DFT results

Compound & Space group & System & Theory & Remark & Result \\
\hline
hexagonal Ti3Ag & #194 & - & SCAN+rVV10 & - & density of electronic states g(E) within roughly 0.4 eV on either side of the Fermi level 1.317 states/eV per atom \\
tetragonal MgNi2AuN & #123 & - & r2SCAN meta-GGA & - & density of electronic states g(E) within roughly 0.4 eV on either side of the Fermi level 0.606 states/eV per atom \\
monoclinic TaPd5 & #10 & - & TM & - & density of electronic states g(E) within roughly 0.4 eV on either side of the Fermi level 0.534 states/eV per atom \\
cubic Mg4Sc3Ag & #229 & - & LDA (VWN) & - & density of electronic states g(E) within roughly 0.4 eV on either side of the Fermi level 0.928 states/eV per atom \\
Ti3MoWAl & I4/mmm & - & HSE06 hybrid DFT & - & density of electronic states g(E) within roughly 0.4 eV on either side of the Fermi level 0.720 states/eV per atom; maximum zone-centre vibrational frequency of the computational cell 326.9 cm⁻¹; mixing energy relative to Ti3Mo2Al and Ti3W2Al in the P4/mmm structure 4.375 meV atom⁻¹ \\
MgY2 & P4/mmm & - & HSE06 hybrid DFT & - & density of electronic states g(E) within roughly 0.4 eV on either side of the Fermi level 1.028 states/eV per atom \\
orthorhombic CaPtGa2Sn & #42 & - & GGA-PBEsol & - & density of electronic states g(E) within roughly 0.4 eV on either side of the Fermi level 0.368 states/eV per atom; maximum zone-centre vibrational frequency of the computational cell 220.9 cm⁻¹ \\
orthorhombic Sc2CoIn & #65 & - & HSE06 hybrid DFT & doubtful: it relaxed to a cell whose proportions differ from the given one's by over 8% & density of electronic states g(E) within roughly 0.4 eV on either side of the Fermi level 0.337 states/eV per atom; spin polarization ratio near the Fermi energy 13.42 %; highest spin magnetic moment among all atomic sites 1.851 μ_B \\
WC-type zirconium monosulfide & - & - & GGA-PBEsol & - & density of electronic states g(E) within roughly 0.4 eV on either side of the Fermi level 0.223 states/eV per atom \\
orthorhombic La2Sc3P4As & #44 & - & GGA-PBEsol & - & density of electronic states g(E) within roughly 0.4 eV on either side of the Fermi level 0.188 states/eV per atom; modulus of rigidity (Hill average) 43.94 GPa; E_Hill 112.5 GPa; maximum zone-centre vibrational frequency of the computational cell 316.4 cm⁻¹; mixing energy relative to La5P4As and Sc5P4As in the Immm structure 123.0 meV atom⁻¹; Poisson's ratio (Hill) 0.281 \\
trigonal Al5InAs6 & #162 & - & HSE03 & - & density of electronic states g(E) within roughly 0.4 eV on either side of the Fermi level 0.266 states/eV per atom \\
hexagonal TaMo2AlB8 & #191 & - & AM05 & - & density of electronic states g(E) within roughly 0.4 eV on either side of the Fermi level 0.316 states/eV per atom \\
monoclinic Ti2Ni3 & #12 & - & GGA-PBEsol & - & density of electronic states g(E) within roughly 0.4 eV on either side of the Fermi level 0.885 states/eV per atom \\
monoclinic HfPt5 & #10 & - & r2SCAN meta-GGA & - & density of electronic states g(E) within roughly 0.4 eV on either side of the Fermi level 0.701 states/eV per atom; maximum zone-centre vibrational frequency of the computational cell 179.0 cm⁻¹ \\
orthorhombic Mg2Cu2AsP & #74 & - & GGA-PBEsol & - & density of electronic states g(E) within roughly 0.4 eV on either side of the Fermi level 0.071 states/eV per atom; modulus of rigidity (Hill average) 40.49 GPa; E_Hill 105.8 GPa; maximum zone-centre vibrational frequency of the computational cell 312.0 cm⁻¹; mixing energy relative to MgCuAs and MgCuP in the P4/nmm structure 5.367 meV atom⁻¹; Poisson's ratio (Hill) 0.306 \\
Pb3Si4Ge & Pm & - & r2SCAN+rVV10 & - & density of electronic states g(E) within roughly 0.4 eV on either side of the Fermi level 0.209 states/eV per atom \\
MnCu & P4/mmm & - & WC & - & density of electronic states g(E) within roughly 0.4 eV on either side of the Fermi level 0.719 states/eV per atom; highest spin magnetic moment among all atomic sites 2.805 μ_B \\
monoclinic YLuCo2 & #6 & - & r2SCAN meta-GGA & - & density of electronic states g(E) within roughly 0.4 eV on either side of the Fermi level 1.020 states/eV per atom; maximum zone-centre vibrational frequency of the computational cell 284.9 cm⁻¹; mixing energy relative to YCo and LuCo in the Cmcm structure 3.188 meV atom⁻¹ \\
tetragonal NiRhSi4 & #123 & - & r2SCAN meta-GGA & doubtful & density of electronic states g(E) within roughly 0.4 eV on either side of the Fermi level 0.227 states/eV per atom \\
monoclinic Sc3HfZr2P6 & #12 & - & r2SCAN+rVV10+SOC & - & density of electronic states g(E) within roughly 0.4 eV on either side of the Fermi level 0.344 states/eV per atom \\
Mg3Pt6Co2Ni & C2/m & - & r2SCAN meta-GGA & - & density of electronic states g(E) within roughly 0.4 eV on either side of the Fermi level 0.558 states/eV per atom; spin polarization ratio near the Fermi energy -41.88 %; maximum zone-centre vibrational frequency of the computational cell 361.1 cm⁻¹; highest spin magnetic moment among all atomic sites 2.197 μ_B; mixing energy relative to MgPt2Ni and MgPt2Co in the Cmmm structure 6.204 meV atom⁻¹ \\
Zr4S2Se5Te & P3m1 & - & DFT-LDA & - & density of electronic states g(E) within roughly 0.4 eV on either side of the Fermi level 0.217 states/eV per atom \\
monoclinic In2CuGa3O6 & #12 & (001) plane strained biaxially by -1.5% & r2SCAN+SOC & - & density of electronic states g(E) within roughly 0.4 eV on either side of the Fermi level 0.207 states/eV per atom \\
L12 TiAl3 & Pm-3m & - & TM & - & density of electronic states g(E) within roughly 0.4 eV on either side of the Fermi level 0.552 states/eV per atom \\